Simulation summary

When Ta2TiCN2 [P-6m2] is calculated with PET-MAD-S 1.6 (machine-learned potential), the formation enthalpy is -1.2 eV/atom. In experiments on K2PdCl4 (P4/mmm), the formation enthalpy is -1095 kJ/mol (298.15 K). When tetragonal K<sub>2</sub>PdCl<sub>4</sub> (potassium tetrachloropalladate(II)) [P4/mmm, #123] is calculated with rev-vdW-DF2, the formation enthalpy is -1.5 eV/atom.